DFT results

When solid Fe(C5H4Me)2 (molecular crystal, space group P21/c, Z = 4 in the primitive cell) is calculated with rev-vdW-DF2, the average Fe-C bond distance is 2.036 Å, the intermolecular d_min(C···H) is 2.68 Å, the shortest H···H contact between neighboring molecules is 2.19 Å and the shortest C···C contact between neighboring molecules is 3.54 Å.